{"compound": "Heusler Rh2CuSn", "space_group": "Fm-3m", "method": "optB86b-vdW", "ΔEf [eV per atom]": -0.34}
{"compound": "GdScS3", "space_group": "Pnma", "method": "vdW-DF-cx", "ΔEf [eV per atom]": -2.14}